Simulation summary

CaY6ThCON6 (P4/mmm) was studied in r²SCAN+rVV10, where its density equals 6.32 g/cm³, its cohesive energy equals 6.57 eV/atom and its states at Fermi level equals 0.125 per eV per atom.
Within DFT (r2SCAN), hexagonal ScZrCu$_{2}$As$_{3}$ (P6$_{3}$mc) is found to have a density of 6.33 g/cm³, an energy above competing phases of 13 meV/atom, a cohesive energy of 4.59 eV/atom and a states at Fermi level of 0.16 per eV per atom.
Within r²SCAN+U, tetragonal CuBe$_{4}$O$_{5}$ (P4$_{2}$/mmc) is found to have a density of 3.94 g/cm³ and an energy above competing phases of 23 meV/atom.
CsPt2Cd3 (Cmcm) was studied in DFT (r2SCAN), where its density equals 9.33 g/cm³, its energy above competing phases equals -28 meV/atom, its cohesive energy equals 2.89 eV/atom and its states at Fermi level equals 0.27 per eV per atom.
triclinic Pt$_{8}$Ge$_{5}$As$_{3}$Se$_{8}$ (P1) was studied in DFT (r2SCAN), where its density equals 10.19 g/cm³ and its energy above competing phases equals 38 meV/atom.
cubic Cu$_{3}$SbTe$_{4}$ (P-43m) was studied in DFT (r2SCAN), where its density equals 6.14 g/cm³, its energy above competing phases equals 15 meV/atom, its cohesive energy equals 3.00 eV/atom and its states at Fermi level equals 0.31 per eV per atom.
cubic KBiTeS (F-43m) was studied in r²SCAN+rVV10, where its density equals 5.49 g/cm³, its energy above competing phases equals 42 meV/atom and its cohesive energy equals 3.06 eV/atom.
Within hybrid DFT (HSE06), Ga2ZrSe4 (R3m) is found to have a density of 5.08 g/cm³ and an energy above competing phases of 144 meV/atom.
Within DFT (r2SCAN), hexagonal BaSc$_{6}$Se$_{9}$ (P-62m) is found to have a density of 4.34 g/cm³, an energy above competing phases of 30 meV/atom, a cohesive energy of 5.06 eV/atom and a states at Fermi level of 0.38 per eV per atom.
Within DFT (r2SCAN), trigonal Ti$_{2}$Nb$_{2}$InSnB$_{6}$ (P3m1) is found to have a density of 6.79 g/cm³, an energy above competing phases of 79 meV/atom, a cohesive energy of 6.18 eV/atom and a states at Fermi level of 0.25 per eV per atom.
Within DFT (r2SCAN), rhombohedral KSr$_{2}$Ca$_{2}$N$_{2}$ClF$_{2}$ (R3m) is found to have a density of 3.48 g/cm³, an energy above competing phases of 51 meV/atom and a cohesive energy of 4.26 eV/atom.
monoclinic Ti$_{2}$Ta$_{2}$O$_{9}$ (C2/c) was studied in DFT (r2SCAN), where its density equals 6.83 g/cm³, its energy above competing phases equals 17 meV/atom and its cohesive energy equals 7.09 eV/atom.
Within DFT (r2SCAN), trigonal K$_{2}$NaRuO$_{5}$ (P3$_{1}$) is found to have a density of 3.33 g/cm³, an energy above competing phases of 28 meV/atom and a cohesive energy of 4.01 eV/atom.
Within r²SCAN+rVV10, monoclinic Cd$_{2}$Si$_{2}$SbAs$_{3}$ (C2) is found to have a density of 5.18 g/cm³, an energy above competing phases of 35 meV/atom and a cohesive energy of 3.15 eV/atom.
monoclinic ordered HfGe$_{0.5}$Si$_{1.5}$ (C2) was studied in DFT (r2SCAN), where its density equals 8.68 g/cm³, its energy above competing phases equals 114 meV/atom, its cohesive energy equals 5.56 eV/atom and its states at Fermi level equals 0.29 per eV per atom.
Within DFT (r2SCAN), tetragonal Li$_{2}$Ni$_{2}$B (P4/mbm) is found to have a density of 4.32 g/cm³, an energy above competing phases of 27 meV/atom, a cohesive energy of 3.92 eV/atom and a states at Fermi level of 0.21 per eV per atom.
Within DFT (r2SCAN), orthorhombic Ba$_{3}$Ta$_{3}$O$_{10}$ (Cmmm) is found to have a density of 7.53 g/cm³, an energy above competing phases of 55 meV/atom, a cohesive energy of 6.86 eV/atom and a states at Fermi level of 0.19 per eV per atom.
Within DFT (r2SCAN), orthorhombic Y$_{5}$Ni$_{8}$Cu$_{4}$ (Imm2) is found to have a density of 7.19 g/cm³, an energy above competing phases of 45 meV/atom, a cohesive energy of 4.59 eV/atom and a states at Fermi level of 0.50 per eV per atom.
orthorhombic Cs$_{2}$SiP$_{2}$ (Ibam) was studied in r²SCAN+rVV10, where its density equals 3.65 g/cm³, its energy above competing phases equals -110 meV/atom and its cohesive energy equals 3.34 eV/atom.
In experiments on GeS (Pnma), the cohesive energy is 715 kJ/mol, or 3.71 eV per atom (heats of formation). In experiments on GeS (amorphous), the density is 3.31 g/cm³. Within r²SCAN+rVV10, GeS (I41/acd) is found to have a density of 3.21 g/cm³, an energy above competing phases of 72 meV/atom and a cohesive energy of 3.80 eV/atom.
Within DFT (r2SCAN), triclinic Sc$_{23}$GeSe$_{24}$S$_{24}$ (P1) is found to have a density of 4.04 g/cm³ and a cohesive energy of 4.80 eV/atom.
tetragonal Sm$_{2}$FeRh$_{5}$B$_{2}$ (P4/mbm) was studied in DFT (r2SCAN), where its density equals 10.22 g/cm³, its energy above competing phases equals 75 meV/atom and its states at Fermi level equals 0.42 per eV per atom.
trigonal Pa$_{5}$Co$_{22}$Sn$_{3}$ (P3m1) was studied in DFT (r2SCAN), where its density equals 10.89 g/cm³, its energy above competing phases equals 87 meV/atom, its cohesive energy equals 4.94 eV/atom and its states at Fermi level equals 0.67 per eV per atom.
Experimentally, OsAs2 (Pnnm) has a density of 11.191 g/cm³ (loellingite). Within DFT (r2SCAN), omeiite (OsAs$_{2}$) (Pnnm) is found to have a density of 11.04 g/cm³, an energy above competing phases of -184 meV/atom and a cohesive energy of 4.90 eV/atom.
As measured, BeF2 (amorphous, vitreous) has a density of 2 g/cm³. As measured, BeF2 (phase not stated) has a cohesive energy of 5.13 eV per atom (heats of formation). BeF2 (I4/mcm) was studied in r²SCAN+rVV10, where its density equals 2.39 g/cm³ and its cohesive energy equals 5.22 eV/atom.
Within DFT (r2SCAN), AlGaNi<sub>3</sub>Si<sub>4</sub> (Imm2) is found to have a density of 5.29 g/cm³, an energy above competing phases of 14 meV/atom, a cohesive energy of 4.77 eV/atom and a states at Fermi level of 0.20 per eV per atom.
monoclinic Os$_{2}$Ga$_{5}$Si (C2/m) was studied in revTPSS, where its density equals 9.15 g/cm³ and its states at Fermi level equals 0.32 per eV per atom.
AcSBr (Pbca) was studied in r²SCAN+rVV10, where its density equals 5.84 g/cm³, its energy above competing phases equals 2 meV/atom and its cohesive energy equals 5.29 eV/atom.
Within DFT (PBEsol), tetragonal Rh$_{7}$AsP$_{3}$ (I4/mmm) is found to have a density of 8.96 g/cm³, an energy above competing phases of 45 meV/atom and a states at Fermi level of 0.33 per eV per atom.
Within DFT (r2SCAN), Mo2AlB2 (I-4m2) is found to have a density of 7.22 g/cm³, an energy above competing phases of 20 meV/atom, a cohesive energy of 5.92 eV/atom and a states at Fermi level of 0.32 per eV per atom.
Within r²SCAN+rVV10, monoclinic PbBiMn$_{2}$AlO$_{8}$ (Cm) is found to have a density of 6.98 g/cm³, an energy above competing phases of 38 meV/atom and a cohesive energy of 5.07 eV/atom.
In experiments on NiSe (R3m), the density is 7.23 g/cm³ (mäkinenite). In experiments on NiSe (phase not stated), the cohesive energy is 728 kJ/mol (heats of formation). Within DFT (r2SCAN), rhombohedral NiSe (R3m) is found to have a density of 7.11 g/cm³, an energy above competing phases of 16 meV/atom, a cohesive energy of 3.91 eV/atom and a states at Fermi level of 0.42 per eV per atom.